BaEu4Na (space group P4/mmm)
functional: PBEsol
density ρ: 5.188 g/cc
mean distance to the closest neighbouring atom: 3.764 angstrom
lattice constant a: 3.904 angstrom
c-axis lattice parameter: 16.13 angstrom
mean bond length between the Na site and its 12 nearest neighbours: 3.797 angstrom